Simulation summary

| compound | system | theory | remark | result |
|---|---|---|---|---|
| OH-terminated amorphous HfO2 (6.7 OH nm⁻²) | reaction C5H13O2Si* + H* → C3H8 + C2H6O2Si* at a full inhibitor layer of trimethoxy(propyl)silane (bound by Si(nPr)(OMe)3 + H* → SiC5H13O2* + CH4O; 2.5 per nm²), surface cell area 1.19 nm² | optB88-vdW//r2SCAN+rVV10 | r2SCAN+rVV10 missed its lab check on layers' densities and losses; one patch of a glass that a learned potential made | energy barrier to reaction 2.12 eV; reaction energy to the adsorbed products -0.25 eV; E_rxn, separated final state 0.25 eV; product desorption energy 0.51 eV |
| aluminum and tantalum co-doped tetragonal-phase HfO2 (P42/nmc), at 6.25% and 6.25% of cation sites, respectively | no applied stress, one SQS realization with cell contents Hf28Al2Ta2O64 | HSE06 on r2SCAN+rVV10 geometries | not checked against measurements; the tetragonal cell is distorted, and is tetragonal only on average | theoretical band gap (counting any defect levels) 5.4 eV |